Calculated properties

We ran detailed balance with unit sticking on optB88-vdW//rev-vdW-DF2 on the SiH₄ adsorbate on the Si termination of TiSi(210) (axis convention b < c < a) (remark: the same calculation in rev-vdW-DF2 missed its lab check on binding energies) and found that its log10(kd/s⁻¹) for desorption at 200 °C is 5.8, its log10(kd/s⁻¹) for desorption at 300 °C is 7.6 and its log10(kd/s⁻¹) for desorption at 400 °C is 8.8.
We ran PBEsol on r2SCAN+rVV10 geometries on a substrate-free HfO₂ film with a thickness of 12 cation layers, cut parallel to the (101) plane of the polar Pca21 crystal (polar c axis, F⁻ adsorption on the positive face and F-for-O substitution on the negative face, 1 of each per 36 Å² surface cell) (remark: not checked against measurements) and found that its surface energy per unit area (mean of both faces, relative to the crystal and free HF and H2O at 0 K) is 1.07 J m-2, its E_rel w.r.t. bulk monoclinic P21/c, HF(g) and H₂O(g) at 0 K is 262.1 meV per cation, its relative energy of the parent bulk polymorph, referenced to bulk monoclinic P21/c is 60.0 meV per cation, its reaction energy per pair of surface charges added to the bare film, consuming HF and releasing H₂O (negative = favorable) is -4.735 eV and its vacuum level (VL) offset of the +P face with respect to the −P face is -0.41 eV.
When Ru substituting for Mo in C11b MoSi₂ is calculated with r2SCAN meta-GGA (remark: not checked against measurements), the relaxation volume ΔV_rel is -2.0 Å3, the slope of the defect formation energy versus biaxial strain in the (001) plane (tensile positive) is 1 meV/% and the slope of defect formation energy vs. axial tensile strain, uniaxial stress in the [100] direction is 0 meV/%.
We ran HSE06 on r2SCAN geometries on an O atom (bonded to 1 In, 1 Ga and 1 Zn at 1.80 to 2.12 Å) in underdense amorphous InGaZnO₄ of density 5.53 g/cm³ (sample 5, generated by quenching, no defect introduced) (remark: such values missed their lab check; a learned potential made the glass; the sign means little, as η is near 1) and found that its oxygen-17 quadrupolar coupling C_Q is -3.35 MHz.
When the reaction O-H* + Mo(NtBu)2(NMe2)2 → O-Mo(NtBu)2(NMe2)* + HNMe2 (Mo(NtBu)2(NMe2)2 = bis(tert-butylimido)bis(dimethylamido)molybdenum) at a full inhibitor layer of trimethoxy(propyl)silane (bound by Si(nPr)(OMe)3 + H* → SiC5H13O2* + CH4O; 2.8 per nm²), less one molecule per cell, on amorphous SiO2 with 4.1 OH per nm² (1.45 nm² cell, gas at 10 Pa) is calculated with transition-state theory on optB88-vdW//r2SCAN+rVV10 (remark: not checked against measurements; one patch of a glass that a learned potential made; the slab has a lower form; with estimated vibrations), the kB T² d ln k/dT for the reaction from the adsorbed state at 250 °C is 0.79 eV, the log10 of the forward rate constant from the adsorbed state (s⁻¹) at 250 °C is 2.3, the log10 of the reverse rate constant in s⁻¹ at 250 °C is 8.0, the kB T² d ln k_des/dT for the gaseous product at 250 °C is 1.06 eV, the log10 of the rate coefficient for desorption of the gaseous product in s⁻¹ at 250 °C is 9.3 and the log10 γ (γ = reaction probability per collision) at 250 °C is -5.4.
When the gas-phase reaction Al(CH2CHCH2)I2 → AlI + CH2CHCH2I is calculated with rev-vdW-DF2//PBE0-D3(BJ) (remark: the same calculation in ωB97M-V missed its lab check on main-group barriers; the saddle lies below the separated products; a bond opens before this saddle, over an unknown barrier), the enthalpy of activation at 298 K for a single step is 191.7 kJ mol⁻¹.
We ran r2SCAN meta-GGA on W substituting for Zr in m-ZrO₂ (total magnetic moment 0 μB for q = +2 and 1 μB for q = +1) (remark: the host also self-traps holes; such barriers missed their lab check, and real ones can be far lower) and found that its height of the crossing point above the initial-state minimum in the configuration coordinate diagram, hole capture at q = +1 is 0.86 eV and its activation barrier for capture of a hole at charge +1, Marcus model is 0.75 eV.
We ran scalar-relativistic LDA on an isolated pair of neutral B and Mg atoms (lowest electronic state found, classical scattering by the repulsive part of the potential, by centre-of-mass energy) (remark: not checked against measurements) and found that its momentum transfer cross-section σmt at a collision energy of 100 eV is 1.57 Å², its momentum transfer cross-section σmt at a collision energy of 300 eV is 0.764 Å², its momentum transfer cross-section σmt at a collision energy of 1000 eV is 0.295 Å² and its momentum transfer cross-section σmt at a collision energy of 3000 eV is 0.0961 Å².
When wurtzite ZnO doped with 33.3% Sr on the cation sites (zero stress, single Zn₃₂Sr₁₆O₄₈ SQS, homogeneous polarization switching via the nonpolar h-BN-like phase) is calculated with r2SCAN+rVV10 (remark: this method missed its lab check; real films switch at far lower fields), the intrinsic switching field from the maximum slope of the energy path, forward is 18.0 MV/cm and the intrinsic coercive field from the maximum slope of the switching path, backward is 20.8 MV/cm.
We ran ωB97M-V//ωB97X-D3(BJ) on the gas-phase silylation GaF3 + Si2H6 → Ga(SiH3)F2 + SiH3F and found that its Eckart tunneling coefficient of the highest-lying transition state at 100 °C is 1, its Eckart tunneling coefficient of the highest-lying transition state at 200 °C is 1, its Eckart tunneling coefficient of the highest-lying transition state at 300 °C is 1 and its Eckart tunneling coefficient of the highest-lying transition state at 400 °C is 1.
When the reaction Ti(CH3NCH2)(N(CH3)2)Cl2* → Ti(N(CH3)2)Cl2* + CH3NCH2* on Si-terminated C54-TiSi2(111) is calculated with harmonic transition-state theory on RPBE//rev-vdW-DF2 (remark: only an estimate, as no saddle converged), the decadic logarithm of the forward rate coefficient in s⁻¹ at 200 °C is 7.2, the decadic logarithm of the forward rate coefficient in s⁻¹ at 300 °C is 8.3, the decadic logarithm of the forward rate coefficient in s⁻¹ at 400 °C is 9.1 and the 300 °C reverse rate constant per site at unit coverages, log10(k/s⁻¹) is 0.8.
When CH₃I/Mo(111) is calculated with detailed balance with unit sticking on RPBE//rev-vdW-DF2 (remark: the same calculation in rev-vdW-DF2 missed its lab check on binding energies), the log10(kd/s⁻¹) for desorption at 200 °C is 10.8, the log10(kd/s⁻¹) for desorption at 300 °C is 11.5 and the log10(kd/s⁻¹) for desorption at 400 °C is 11.9.
We ran r2SCAN+SOC + Boltzmann transport with a constant mean free path on La₇Pd₃ (P6₃mc) (geometry optimized at the r²SCAN level) (remark: the same calculation in r2SCAN missed its lab check) and found that its weak-field ordinary Hall coefficient at 295 K with the magnetic field along the a axis is 3.66 ×10⁻¹⁰ m³/C, its ordinary part of the weak-field Hall coefficient at 295 K for H//c (RH < 0 if electron-like) is -14.0 ×10⁻¹⁰ m³/C and its direction-averaged initial slope dρ_H/dB of the ordinary Hall resistivity at 295 K (negative if electron-like) is -2.23 ×10⁻¹⁰ m³/C.
We ran DFT (PBEsol) on the solute element W at the (111)-oriented free surface of Cu (Fm-3m) (stepped (557) surface, unreconstructed, close-packed {100}-faceted steps, 12.4 Å terraces, atomic W adsorbed on the terrace at 7.6 Å spacing parallel to the step) and found that its z − z(unrelaxed terrace) is 1.78 Å and its shortest W-Cu interatomic distance is 2.37 Å.
When gaseous YCl2I⁺ (doublet, cation of: dichloroiodoyttrium) is calculated with ωB97X-D3(BJ), the shortest central atom–ligand distance d(Y–Cl) is 2.353 Å, the longest Y–Cl distance from the central atom to a ligand is 2.424 Å, the r(Y-I) is 2.876 Å, the bond angle ∠(Cl–Y–Cl) is 117 °, the θ_min(Cl–Y–I) is 70 ° and the widest Cl–Y–I angle is 113 °.
We ran DFT-LDA on 4L-MoS₂ with the stacking sequence AbA-CaC-AbA-BaB (site order: bottom to top, uppercase = anion) (remark: not checked against measurements) and found that its mean on-site electrostatic potential of layer 2 with respect to that of layer 1 (layers labeled from the bottom) is 94.5 mV, its mean on-site electrostatic potential of layer 3 with respect to that of layer 2 (layers labeled from the bottom) is -81.7 mV and its mean on-site electrostatic potential of layer 4 with respect to that of layer 3 (layers labeled from the bottom) is -15.3 mV.